Simulation summary

EtSH adsorbed on fluorinated bixbyite Y2O3(111), with 3.1 bridging F per nm², coverage 0.52 per nm², intact / r²SCAN+rVV10 (remark: at best metastable, as a reacted form is lower in r2SCAN+rVV10) / net Bader charge on the adsorbate: 0.02 e / vacuum level shift on adsorption: -0.41 eV